Calculated properties

Formula & Symmetry & Theory & Result \\
\hline
Ca2ZnTiO5 & Ima2 & HSE06 & calculated minimum direct band gap 3.65 eV \\
LiGaAl2As2Se2 & P-4m2 & r2SCAN+rVV10 & D_calc 4.01 g/cc; E_compound − E_competing phases 16 meV per atom; E_coh 3.83 eV atom⁻¹ \\